Computed values

r2SCAN+rVV10 gives a Si atom (in Cl2HSi; bonded to H and 2 Cl, and to O of the surface) of reacted SiHCl3 (split into Cl2HSi (on O) and Cl (on Al)) on amorphous Al2O3 with a surface fluorine density of 7.2 nm⁻² (at a coverage of 0.90/nm²) (remark: one small patch, and a learned potential made the glass; the surface is metastable, as it has a lower form; other products may be lower) a bond length Si-H of 1.49 Å, a shortest bond length Si-Cl of 2.00 Å, a longest bond length Si-Cl of 2.01 Å, a bond length Si-O (to the surface) of 1.67 Å and a height above the adsorbate-free surface's top heavy atom of -0.7 Å.